DFT results

When Hg2Zn3Te5 [Cm] is calculated with Stillinger-Weber (force field), the shear modulus (VRH average) is 17.66 GPa, the E_VRH is 47.25 GPa, the Poisson's ratio ν_H in the Hill approximation is 0.338, the isotropic aggregate V_P is 3.266 km/s, the transverse acoustic velocity v_T in polycrystalline form is 1.618 km/s and the Debye temperature from elastic constants is 173.2 K.
We ran HSE06 hybrid DFT on GaAl3Sb4 [P3m1] and found that its theoretical largest gap near E_F is 1.140 eV and its theoretical HOMO-LUMO gap is 1.140 eV.
When SnNi₂Pd [P4/mmm, #123] is calculated with vdW-DF3-opt1, the average DOS within approximately ±0.4 eV of the Fermi level is 0.774 states/eV per atom.
When a substitutional rhenium impurity at the niobium site (ReNb) in 1T-NbSe₂ [P3̄m1, #164] (1 out of 9) is calculated with optB86b-vdW (remark: doubtful: it includes the strain energy of another functional's geometry), the substitutional energy is 1.51 eV.